DFT results

According to GLLB-SC, γ-Ba$_4$Ta$_2$O$_9$ (P6$_3$/m, no. 176) (at 8 gigapascals) has a calculated bandgap of 6.91 eV.

At the r²SCAN level, Cu2ZnHfS4 (P-42m) shows an average electron effective mass of 0.55 m₀.

According to LDA, triclinic C$_8$H$_{20}$Cu$_2$I$_2$N$_4$S$_4$ (P$\bar{1}$, no. 2) (+1.5% biaxial strain in (010), no Poisson relaxation) has a calculated bandgap of 2.04 eV.

According to PBEsol+SOC, tetragonal Sc$_4$ZrFe$_5$ (P4/mmm, no. 123) (at 6 gigapascals) has a density of states within about 0.2 eV of the Fermi energy of 1.163 states/eV per atom, a largest on-site spin moment of 1.600 μ_B and a largest single-atom μ$_{orb}$ (magnitude) of 0.056 μ_B.

According to r²SCAN, FePd (Pmma) has a density of states within about 0.2 eV of the Fermi energy of 0.892 states/eV per atom, a mean Fermi speed of 3.312 10⁵ m/s, a spin polarization ratio near the Fermi energy of -71.57 % and a largest on-site spin moment of 3.146 μ_B. When FePd (CuAuI type, P4/mmm) is measured, the ordered moment is 2.85 μB (for Fe).

According to HSE, monoclinic indium orthoniobate (+1.6% [100] uniaxial strain) has a calculated bandgap of 4.76 eV.

According to MN12-SX, γ′-Pt$_3$Al ((110) in-plane biaxial strain of +0.8%) has a density of states within about 0.2 eV of the Fermi energy of 0.499 states/eV per atom and a mean Fermi speed of 5.249 10⁵ m/s.

According to GGA-PBEsol, orthorhombic AgCd$_2$AlS$_4$ (Ama2, no. 40) has a calculated bandgap of 0.84 eV.

According to HSE, Ti4CoNiAl5 (Pm) has an average volume per atom of 15.2 A^3/atom.

At the r²SCAN+rVV10 level, monoclinic ZrVSe$_4$ (P2/m, no. 10) shows a density of states within about 0.2 eV of the Fermi energy of 0.357 states/eV per atom, a spin polarization ratio near the Fermi energy of 65.12 % and a largest on-site spin moment of 1.465 μ_B.

According to r²SCAN+D3(BJ), triclinic C$_{12}$H$_4$F$_4$Cl$_2$O$_2$ (P$\bar{1}$, no. 2) (at 4 gigapascals) has a lowest ω$_{opt}$(Γ) (< 0 if imaginary) of 58.58 cm⁻¹.

According to r²SCAN, monoclinic Zr$_2$Nb$_2$Ge$_3$ (C2/m, no. 12) ((001) in-plane biaxial strain of +0.75%) has a density of states within about 0.2 eV of the Fermi energy of 0.408 states/eV per atom, an E$_{strained}$ − E$_{unstrained}$ of 1.494 meV/atom and an average in-plane normal stress (+ tensile, − compressive) of 1.716 GPa.

At the GGA-PBEsol level, tetragonal CaCoNiGa$_2$ (P4$_2$/mmc, no. 131) (cell parameters taken from CaCoNiSi$_2$) shows a reflectance at 589 nm of 54.49 %, a real refractive index (589 nm) of 2.508, an Im(ñ) at 589 nm of 3.121, a real refractive index (193 nm) of 1.738 and an Im(ñ) at 193 nm of 1.582.

According to HSE, tetragonal Ti$_4$AuIn$_3$ (P4/mmm, no. 123) has a calculated bandgap of 0.00 eV.

According to SevenNet-0 (machine-learned potential), hexagonal W$_2$GaC (P6$_3$/mmc, no. 194) has a C$_{44}$ of 34.61 GPa, a Poisson's ratio (Hill) of 0.382, an isotropic aggregate V$_P$ of 4.326 km s⁻¹, a polycrystalline shear wave velocity of 1.894 km s⁻¹ and a Θ$_D$ (elastic) of 267.8 K.

At the optB88-vdW level, trigonal Mo$_3$Se$_4$Te$_2$ (P3m1, no. 156) (at 1 gigapascals) shows a calculated bandgap of 0.46 eV.